Calculated properties

1. HfO₂ (hafnium dioxide) (Pca2₁), defect pair of tantalum at the hafnium position and yttrium at the hafnium position, charge -1, spin 1/2, about C1 symmetry, nucleus: Hf with 7 O at 2.04 to 2.24 Å, 3.47 Å from the atom with the most spin: DD-PBE0 on HSE06 geometries (remark: hardly checked against measurements for such a metal; the electron may be partly the host's own; the isotropic part lacks core polarization) isotropic hyperfine coupling constant of ¹⁷⁷Hf 10.5 MHz, dipolar ¹⁷⁷Hf hyperfine coupling constant T (A∥ = a_iso + 2T) -0.32 MHz